First-principles data

Ca2ZrSnO6 (space group I4/m, No. 87) by DFT (PBE) -> formation energy per atom -2.71 eV atom⁻¹
Rb2PdF6 (space group Fm-3m, No. 225), under biaxial strain of -3% in the (001) plane by SevenNet-l3i5 (machine-learned potential) -> ΔE vs. the undeformed cell 2.836 meV per atom, average in-plane stress (σxx + σyy)/2 (tensile > 0) -0.859 GPa
MgI2 (space group P63mc) by PBE+D3(BJ) -> crystal density 4.589 g/cm³, avg. NN distance rNN 2.911 Å, a-axis lattice constant 4.122 Å, unit cell dimension c 13.68 Å, avg. NN distance at the Mg site (6 neighbors) 2.911 Å [measured: MgI2 (hexagonal, P-3m1): density = 4.43 g/cm³]
Ta3PtSi4 (space group Pm, No. 6) by MACE-MPA-0 (machine-learned potential) (remark: doubtful: it relaxed to a cell whose proportions differ from the given one's by over 8%) -> cell volume per atom 15.3 Å^3/atom